Computed values

La₄Co₃Ni (Pmm2) by r²SCAN => mean Bader charge (La) 1.09 e, mean Bader charge (Co) -1.06 e, mean Bader charge (Ni) -1.18 e
SrO (Pm3̄m) by r²SCAN => mean Bader charge (Sr) 1.53 e, mean Bader charge (O) -1.53 e